| crystal | space group | theory | electronic density of states near the Fermi level (within about 0.2 eV) [states/eV per atom] |
|---|---|---|---|
| W2PtSi3 | Cm | TPSS | 0.457 |